Simulation summary

Q: What does r²SCAN+rVV10 give for Sr3P2S8 (R-3c) (at 300 K)?
A: The κL along a is 0.62 W/(m K), the κL along b is 0.62 W/(m K) and the κL along c is 0.97 W/(m K).